Calculated properties

orthorhombic La$_3$GaSi$_3$ [Imm2]
functional: r2SCAN
formation energy: -0.8 eV per atom

Pa [I4/mmm], no spin
functional: r2SCAN
formation energy: 0.0 eV per atom

YAlN2 [Pna21]
functional: r2SCAN
formation energy: -1.6 eV per atom

ScNi4Al [Cmmm]
functional: r2SCAN
formation energy: -0.5 eV per atom